First-principles data

1. Sc2O3 with an amorphous structure, reaction Sc-O + HF → Sc-F + H-O of one molecule with one Sc-O bond, at a typical 2.03 Å Sc–O bond (attacked Sc with CN = 6 to O, leaving O bound to 4 Sc, angles 92°, 98° and 119° to the bond), final state: r2SCAN+rVV10 (remark: a learned potential made the glass; other bonds change too; the molecule falls apart with no barrier; the attacked bond doesn't fully break) distance between the attacked Sc and the leaving O 2.11 Å, Sc···F separation of the attacked centre and the guest molecule's F 2.41 Å, distance between the F of the molecule and the transferred H 2.56 Å, leaving O–transferred H separation 1.05 Å